Crystal	Case	Method	Remark	+1/0 trap level above the silicon valence band edge [eV]
O vacancy with added H near the SiO₂/Si(001) interface	5.3 Å into the amorphous SiO2 from interface 1	TASK	one site in one model; the same calculation in HSE06 missed its lab check	0.89